First-principles data

With r2SCAN, we obtain for a (11-20) film of GaAlPSb (about 8 Å thick (on the ordered crystal's own axes), with Bi for the outermost Sb) an ionization potential of 4.99 eV. With PBEsol, we obtain for PtNiGe2 (010) in P2_1/m (3.6 Å slab) a density of states within about 0.2 eV of the Fermi level of 0.504 states/eV per atom. In experiments on undoped In2Ge2O7 (C2/m), the band gap is 4.43 eV. With PBE, we obtain for Sb substituting for Ge in thortveitite-type In2Ge2O7 in C2/m (1 in 6) a calculated widest gap near the Fermi level of 1.688 eV and a calculated gap between filled and empty levels of 0.000 eV. As measured, SiO2 (amorphous) has an electron affinity of 0.9 eV (298 K). Calculations on the (001) surface of stishovite (SiO2) in P4_2/mnm (6.7 Å slab) with PW91 yield an electron affinity of 4.58 eV. With PBEsol, we obtain for the (100) surface of ThGeTe in I4/mmm (8.3 Å film) (remark: doubtful) a density of states within about 0.2 eV of the Fermi level of 0.343 states/eV per atom. Experimentally, HfO2 (phase not stated) has an electronic permittivity of 4 (from refractive index squared) and a refractive index of 1.95 (infrared). With PBEsol, we obtain for fluorite HfO2 a mean electronic relative permittivity of 5.317, a long-wavelength refractive index (mean over directions) of 2.306 and a birefringence (extraordinary less ordinary index) of 0.000. Calculations on FeNi3B2 in Fmm2 with PBE yield a net moment of 0.35 μB per atom. With WC, we obtain for rock-salt NbC in Fm-3m a density of states within about 0.4 eV of the Fermi level of 0.372 states/eV per atom. With PBEsol, we obtain for Cd6SeTe5 in Cm a mean electron mass of 0.05 electron masses. Calculations on a (100) film of GaSb (approximately 11 Å thick) with LDA yield a density of states within about 0.2 eV of the Fermi level of 0.363 states/eV per atom. Calculations on TaMoS2Se2 in P-6m2 with r²SCAN+rVV10 yield a density of states within about 0.4 eV of the Fermi level of 0.420 states/eV per atom. With PET-MAD-S 1.6+D3(BJ) (machine-learned potential), we obtain for the point defect Vac_{Te}⁰ (site 1 of 5) in ordered BiSbS0.5Te2.5 in Cm (30-atom supercell, elemental reference states) a defect formation energy of 1.62 eV. With PBEsol, we obtain for a neutral P vacancy (site 4 of 5) in Ga2Al3P5 in Cm (30-atom cell) a net spin moment of the cell of 1 μB and a largest spin moment on one atom of 0.103 μB. Calculations on InGa2Sb3 in Imm2 with PBEsol (remark: without LO-TO splitting) yield a top optical phonon of 214 cm⁻¹. Calculations on a sheet of ordered GeS0.25Te0.625Se0.125 with PBEsol yield a mean distance to the nearest neighbour of 2.564 Å, a height between the outermost atoms of 3.103 Å, a lattice constant a of 8.091 Å, a lattice constant b of 8.357 Å, a mean distance from Se to its 3 nearest neighbours of 2.591 Å and a mean distance from Te to its 3 nearest neighbours of 2.795 Å. With PBEsol, we obtain for LaTaO4 (001) in C2/m (14.2 Å slab) an electron affinity of 2.72 eV. Calculations on ordered VSnS3Te0.5Se0.5 in P3m1 with HSE03 yield a largest spin moment on one atom of 1.592 μB. With PW91, we obtain for Ir substituting for Pt (6-fold site) in KPt2Se3 in R-3m (1 in 8) (remark: doubtful) a net spin moment of the cell of 0.398 μB and a largest spin moment on one atom of 0.120 μB. With PBEsol, we obtain for Cs2Pt3S2Se2 (110) in Fmm2 (5.6 Å slab) a mean distance to the nearest neighbour of 2.531 Å, a distance between the film's outermost nuclei of 5.655 Å and a shortest distance between two atoms of 2.194 Å. With PBE, we obtain for AgCuAl in Imm2 a density of states within about 0.2 eV of the Fermi level of 0.220 states/eV per atom and a mean Fermi velocity of 11.17 10⁵ m/s. When Ag (Fm-3m) is measured, the mean surface energy is 1.14 J/m². Calculations on the (001) surface of Ag in Fm-3m (6.2 Å film) with SCC-DFTB (tight binding) yield a surface energy of 1.25 J/m². Calculations on L11 PtPd in R-3m with PBE yield a lattice constant a of 2.785 Å and a lattice constant c of 13.75 Å. With PBE, we obtain for PdNiSi2 (010) in P2_1/m (5.1 Å slab) a density of states within about 0.2 eV of the Fermi level of 0.368 states/eV per atom. With PET-OMAD-S (machine-learned potential), we obtain for a neutral Ge-on-Si antisite (next to 2 Ge, 2 Si and 8 Ti) in Ti4Si3Ge in P2/m (32-atom cell, from the pure elements) a defect formation energy of 0.16 eV. Calculations on a sheet of TbLaTe6 in Amm2 (2 layers thick) with r2SCAN (remark: not the ground state) yield a largest spin moment on one atom of 5.957 μB. With PBEsol0, we obtain for Al substituting for Hg (next to 1 S and 3 Se) in HgZn2S2Se in P3m1 (16.7% Al) (remark: doubtful) a net spin moment of the cell of 0.500 μB and a largest spin moment on one atom of 0.049 μB. With SevenNet-l3i5 (machine-learned potential), we obtain for Cd2Zn2SeTe3 in R3m a lowest optical phonon at the zone centre (negative if imaginary) of 26.60 cm⁻¹. With PBE, we obtain for the (11-20) surface of TiNiSi4 in R-3m (5.5 Å film) a work function of 4.65 eV. With PBE+D3, we obtain for a sheet of ordered In0.5Ga0.5S in R3m (1L) a calculated smallest direct gap of 2.123 eV. With PBEsol, we obtain for the point defect Vac_{Mo}⁰ (site 1 of 2) in MoN in P6_3/mmc (32-atom simulation cell, Mo-rich chemical potentials) a defect formation energy of 1.51 eV. With WC, we obtain for the point defect Cl_{O} in ordered Mg0.5Zn0.5O in R-3m (substituted fraction x = 1/14) (remark: doubtful: it includes the strain energy of another functional's geometry) a substitution energy of 5.06 eV. With RPBE, we obtain for the (001) surface of ZnP2O6 in C2/c (9.5 Å film) a surface energy of 0.88 J/m².